{"compound": "Bi2SrBaO2Se3", "space_group": "No. 8", "method": "vdW-DF3-opt1", "remark": "doubtful: it includes the strain energy of another functional's geometry", "energy of mixing from Sr2Bi2O2Se3 and Ba2Bi2O2Se3 in the C2/m structure [meV/atom]": 4.546}